Simulation summary

crystal & case & method & remark & reaction energy from the separated reactants to the separated products [eV] \\
\hline
amorphous Si3N4 with 4.3 NH2 and 4.3 NH per nm² & reaction N-H* + MoCl5 → N-MoCl4* + HCl at a full inhibitor layer of CF3C2H4SH (bound by CF3C2H4SH + NH2* → C3H4SF3* + NH3; 3.4 per nm²), 1.16 nm² cell & optB88-vdW//r2SCAN+rVV10 & not checked against measurements; its edge-sharing tetrahedra may be unusually reactive; one patch of a glass that a learned potential made; the separated products may be too high; the slab has a lower form & 0.14 \\